r2SCAN with spin–orbit coupling gives mobile electrons in AgF₄Sc (space group P2₁/c, monoclinic) a Seebeck coefficient at 600 K (doping 1e+18 per cm³) of -527 μV/K, a Seebeck coefficient at 600 K (doping 1e+19 per cm³) of -330 μV/K and a Seebeck coefficient at 600 K (doping 1e+20 per cm³) of -149 μV/K. r2SCAN+U gives Sr2CoInO5 (space group Cmc21) (at 300 K) a cubic forces at classical thermal displacements percent of harmonic of 18, a four phonon percent of heat carrying phonons scattering of 12 and a tunnelling percent of conductivity of 14. r2SCAN predicts that AgO₆SbSr₃ (space group R-3c, rhombohedral) (at a temperature of 300 K) has a frequency below which heat is carried (50%) of 52 cm-1 and a frequency below which heat is carried (90%) of 195 cm-1. r2SCAN+U predicts that double perovskite Bi₂CrFeO₆ (at a temperature of 300 K) has a frequency below which heat is carried in 100 nm grains (50%) of 55 cm-1 and a frequency below which heat is carried in 100 nm grains (90%) of 213 cm-1.